SOGGA predicts that a two-dimensional crystal of MnS₆F₂ in C2/m (2 layers) (remark: not the ground state) has an IP of 4.9 eV.

HISS+SOC gives a (100)-oriented InGa₂P₃ surface in C2 (5.9 Å film) an IP of 5.9 eV.

PBEsol predicts that a (100)-oriented CsCuBr₃ surface in I4/mmm (14.6 Å film) has an IP of 6.1 eV.

PBEsol+D3(BJ) predicts that a (112̄0)-oriented ordered Cd₀.₇₅Zn₀.₂₅S₀.₇₅Te₀.₂₅ surface in R3m (4.1 Å film) has an IP of 5.3 eV.

r²SCAN+D4 predicts that a neutral Si vacancy (site 2 of 3) in a sheet of SiAs (36-atom cell) has an IP of 5.3 eV.

LDA predicts that the (100) surface of In5P2AsSb2 in Imm2 (4.4 Å film) has an IP of 5.3 eV.

r2SCAN gives a (001)-oriented CsHgBrI₂ surface in P2₁/m (8.2 Å film) an IP of 6.1 eV.

r²SCAN+D3(BJ)-ATM predicts that a (100)-oriented Cs₂IrClBr₅ surface in I4mm (11.0 Å film) has an IP of 6.1 eV.

SOGGA predicts that a (110)-oriented ordered ZnSe₀.₅Te₀.₅ surface in I4̄2d (18.6 Å film) has an IP of 5.3 eV.

r²SCAN+D3(BJ)-ATM+SOC gives a (101̄1)-oriented BaCa₂P₂ surface in P3̄m1 (10.8 Å film) an IP of 3.3 eV.

PBEsol+D3(BJ) gives the (010) surface of SrBiO2Br in P21/m (6.4 Å film) (remark: doubtful: the cell's symmetry or starting geometry may have kept it from a lower structure) an IP of 5.3 eV.

PBEsol predicts that the (100) surface of SrScAgTe3 in P21/m (16.2 Å film) has an IP of 5.0 eV.

PBEsol gives the (110) surface of Ba2Ti3Se8 in C2/m (6.6 Å film) an IP of 4.6 eV.

PBEsol predicts that a (0001)-oriented Mg₃BN₃ surface in P6₃/m (11.2 Å film) has an IP of 4.9 eV.

r2SCAN gives a (010)-oriented RbK₂I₃ surface in Immm (10.7 Å film) an IP of 5.9 eV.

HISS predicts that a (010)-oriented RbCl₂F surface in Cm (4.6 Å film) has an IP of 8.3 eV.

BLYP predicts that a (010)-oriented MgCd₅Te₆ surface in Cm (13.7 Å film) has an IP of 5.1 eV.

HSE06 gives a (010) film of In5P4Sb (about 11 Å thick ({110} on the underlying cubic axes), with As for the outermost P) an IP of 4.9 eV.

GAM predicts that a (010)-oriented orthorhombic AgGaS₂ surface (7.9 Å film) has an IP of 6.0 eV.

HSE06+D3 predicts that a two-dimensional crystal of MgBi₂Te₄ in R3̄m (2 layers) has an IP of 5.3 eV.

LDA predicts that a (001)-oriented film of RbNaCdO₂ (about 7 Å thick (on the ordered crystal's own axes)) has an IP of 4.0 eV.

HSE06 gives a (010)-oriented Pb₃SnS₄ surface in P2₁/m (10.3 Å film) an IP of 4.8 eV.

HISS gives a two-dimensional crystal of InGeS₃ in C2/m (1 layer) an IP of 6.4 eV.

r2SCAN predicts that a (110)-oriented Fr₂ScInCl₆ surface in Fm3̄m (11.6 Å film) has an IP of 5.7 eV.

HSE06 predicts that a (010)-oriented CaO₂ surface in C2/c (7.1 Å film) has an IP of 5.1 eV.

r2SCAN predicts that a (112̄0)-oriented Pb₂SnSeTe₂ surface in P3m1 (11.1 Å film) has an IP of 4.7 eV.

LDA predicts that a (010)-oriented Na₂CN₂ surface in C2/m (4.9 Å film) has an IP of 4.5 eV.

rev-vdW-DF2 predicts that a sheet of C2N2H5Cl in Cmc21 (1 layer) (remark: doubtful) has an IP of 7.4 eV.

r2SCAN predicts that a (110)-oriented Mg₂TaN₃ surface in C2/c (9.9 Å film) has an IP of 4.5 eV.

AM05 predicts that the (010) surface of K2PdS2 in Cmc21 (17.2 Å film) has an IP of 2.8 eV.

rVV10 predicts that a sheet of Hf2TiSe6 in P-31m (4 layers) has an IP of 5.5 eV.

HSE06 predicts that the point defect S_Se in a sheet of CrSeBr (1 in 12) has an IP of 6.6 eV.